Simulation summary

Within r2SCAN+rVV10, tetragonal Cl<sub>3</sub>OTa (space group P4<sub>2</sub>/mnm, #136) is found to have a crystallographic density D<sub>x</sub> of 4.46 g/cm^3, an energy relative to competing phases of -15 meV per atom and a cohesive energy per atom of 5.11 eV atom⁻¹.
Within DFT-r2SCAN, monoclinic CdNa<sub>2</sub>O<sub>2</sub> (space group Cc, #9) is found to have a crystallographic density D<sub>x</sub> of 4.28 g/cm^3, an energy relative to competing phases of 17 meV per atom and a cohesive energy per atom of 3.11 eV atom⁻¹.
Within DFT-r2SCAN, trigonal Be<sub>2</sub>F<sub>13</sub>In<sub>2</sub>Li<sub>3</sub> (space group P312, #149) is found to have a crystallographic density D<sub>x</sub> of 3.26 g/cm^3 and a cohesive energy per atom of 4.50 eV atom⁻¹.
Within r2SCAN+rVV10, trigonal Cl<sub>6</sub>PdTc (space group P-31c, #163) is found to have a crystallographic density D<sub>x</sub> of 3.67 g/cm^3, an energy relative to competing phases of 1 meV per atom and a cohesive energy per atom of 3.29 eV atom⁻¹.
Within DFT-r2SCAN, orthorhombic CsCu<sub>4</sub>KS<sub>4</sub> (space group Cmmm, #65) is found to have a crystallographic density D<sub>x</sub> of 4.48 g/cm^3, a cohesive energy per atom of 3.58 eV atom⁻¹ and a DOS at the Fermi level of 0.59 per eV per atom.
cubic Br<sub>6</sub>CrMnNa (space group F-43m, #216) was studied in r2SCAN+U, where its crystallographic density D<sub>x</sub> equals 3.66 g/cm^3 and its energy relative to competing phases equals 214 meV per atom.
monoclinic Cu<sub>2</sub>O<sub>5</sub>P (space group C2/m, #12) was studied in DFT-r2SCAN, where its crystallographic density D<sub>x</sub> equals 4.29 g/cm^3, its energy relative to competing phases equals 51 meV per atom and its cohesive energy per atom equals 4.57 eV atom⁻¹.
KFeSe2 (space group C2/c) was studied in r2SCAN+rVV10, where its crystallographic density D<sub>x</sub> equals 3.88 g/cm^3 and its cohesive energy per atom equals 3.72 eV atom⁻¹.
RbAlF4 (space group P4/mbm) was studied in DFT-r2SCAN, where its crystallographic density D<sub>x</sub> equals 3.81 g/cm^3, its energy relative to competing phases equals -19 meV per atom and its cohesive energy per atom equals 4.96 eV atom⁻¹.
Within r2SCAN+rVV10, orthorhombic AlBaH<sub>2</sub>P (space group Pnma, #62) is found to have a crystallographic density D<sub>x</sub> of 2.90 g/cm^3, an energy relative to competing phases of 74 meV per atom and a cohesive energy per atom of 3.52 eV atom⁻¹.
CsICl (space group I4/mmm) was studied in r2SCAN+rVV10, where its crystallographic density D<sub>x</sub> equals 3.04 g/cm^3, its energy relative to competing phases equals 97 meV per atom and its cohesive energy per atom equals 2.65 eV atom⁻¹.
Within DFT-r2SCAN, Mn2CoNi (space group P4/mmm) is found to have a crystallographic density D<sub>x</sub> of 7.89 g/cm^3, a cohesive energy per atom of 4.21 eV atom⁻¹ and a DOS at the Fermi level of 0.34 per eV per atom.
Within DFT-PBE, CeAlSi (space group I41md) is found to have a crystallographic density D<sub>x</sub> of 5.02 g/cm^3, an energy relative to competing phases of -28 meV per atom, a cohesive energy per atom of 4.71 eV atom⁻¹ and a DOS at the Fermi level of 2.13 per eV per atom.
Within DFT-r2SCAN, trigonal LaO<sub>6</sub>RhSb (space group P312, #149) is found to have a crystallographic density D<sub>x</sub> of 6.14 g/cm^3, an energy relative to competing phases of 41 meV per atom and a cohesive energy per atom of 5.22 eV atom⁻¹.
monoclinic Al<sub>2</sub>BeO<sub>4</sub> (space group P2<sub>1</sub>/m, #11) was studied in DFT-r2SCAN, where its crystallographic density D<sub>x</sub> equals 2.93 g/cm^3 and its cohesive energy per atom equals 6.35 eV atom⁻¹. As measured, Al2BeO4 (chrysoberyl, Pnma) has a density of 3.65 g/cm³.
Within r2SCAN+rVV10, monoclinic Au<sub>4</sub>Pb<sub>2</sub>S<sub>3</sub>Se (space group P2<sub>1</sub>, #4) is found to have a crystallographic density D<sub>x</sub> of 9.43 g/cm^3, an energy relative to competing phases of 28 meV per atom and a cohesive energy per atom of 3.61 eV atom⁻¹.